Simulation summary

Nb2WMoS8 in Cm, sheet, 2 layers / PBE+D3(BJ) / mean distance to the nearest neighbour 2.418 Å / height between the outermost atoms 9.051 Å / mean spacing of the layers 5.896 Å
ordered Ga₀.₅Al₀.₅N (112̄0) in P3m1, No. 156, 4.7 Å film / DFT (LDA) / mean distance to the nearest neighbour 1.833 Å / distance between the film's outermost nuclei 3.224 Å / shortest distance between two atoms 1.777 Å
L10 NiPd in P4/mmm, (110) surface, 5.8 Å film / DFT-PBE / mean distance to the nearest neighbour 2.576 Å / distance between the film's outermost nuclei 3.891 Å / shortest distance between two atoms 2.525 Å
GaFeMnAs (001) in P2₁, No. 4, 4.7 Å film / DFT-PBEsol / mean distance to the nearest neighbour 2.438 Å / distance between the film's outermost nuclei 3.454 Å / shortest distance between two atoms 2.379 Å
thallium gallium telluride (100) in I4/mcm, No. 140, 4.2 Å film / DFT-r2SCAN / mean distance to the nearest neighbour 2.854 Å / distance between the film's outermost nuclei 2.792 Å / shortest distance between two atoms 2.658 Å
LaSi₂TaO₈ (100) in I4̄m2, No. 119, 10.3 Å film / DFT-PBEsol / mean distance to the nearest neighbour 1.730 Å / distance between the film's outermost nuclei 9.238 Å / shortest distance between two atoms 1.588 Å
zinc-blende iron mononitride (110) in F4̄3m, No. 216, 6.0 Å film / DFT-PBE (remark: doubtful) / mean distance to the nearest neighbour 1.785 Å / distance between the film's outermost nuclei 4.602 Å / shortest distance between two atoms 1.753 Å
MnP-type CrP in Pnma, (010) surface, 7.5 Å film / DFT-PBEsol (remark: doubtful) / mean distance to the nearest neighbour 2.237 Å / distance between the film's outermost nuclei 6.026 Å / shortest distance between two atoms 2.183 Å
monoclinic trinickel tetraselenide (001), 10.5 Å film / DFT-r2SCAN / mean distance to the nearest neighbour 2.314 Å / distance between the film's outermost nuclei 9.915 Å / shortest distance between two atoms 2.250 Å
CuCoSi₂ (010) in Pmc2₁, No. 26, 11.3 Å film / DFT-PBEsol / mean distance to the nearest neighbour 2.293 Å / distance between the film's outermost nuclei 10.07 Å / shortest distance between two atoms 2.240 Å
ferroelectric LiNbO3 in R3c, (11-20) surface, 10.1 Å film / DFT (LDA) / mean distance to the nearest neighbour 1.868 Å / distance between the film's outermost nuclei 9.458 Å / shortest distance between two atoms 1.761 Å
2H-vanadium disulfide, 2D sheet, 5 layers / PBE+D3(BJ) / mean distance to the nearest neighbour 2.347 Å / height between the outermost atoms 26.40 Å / mean spacing of the layers 5.850 Å